Computed values

Formula & Case & Functional & Remark & Result \\
\hline
α-cristobalite SiO$_{2}$(101) with a single-silanol density of 4.9 nm⁻² & band of the symmetric Si-C stretch of CH3 bonded to Si (mixed with the symmetric Si-O stretch of O bonded to two Si; one mode per cell) at the reacting site before the step O-SiMe3* + SiH2(NEt2)2 → O-SiH2(NEt2)* + SiMe3(NEt2) (earlier: SiMe3(NMe2) binds at O-H and loses NMe2 as HNMe2), simulation cell of 1.6 nm² & rev-vdW-DF2 & not checked against measurements; less sure, as it couples to atoms that were held & out-of-plane IR intensity per cell 5.1 km/mol \\
β-Si3N4(0001) with 6.0 NH2 and 6.0 NH per nm² & band of the antisymmetric Si-N stretch of N bonded to Hf and two Si (one mode per cell) at the reacting site before the step N-H* + N-Hf(NH2)3* → (N)2Hf(NH2)2* + NH3 (earlier: HfCl4 binds at N-H and loses Cl as HCl, then NH3 replaces the grafted group's Cl with NH2, releasing HCl (three times)), 1.5 nm² cell & GGA-PBEsol & not checked against measurements; rough, from few k-points & infrared band strength per cell, summed over the two in-plane axes 850 km/mol \\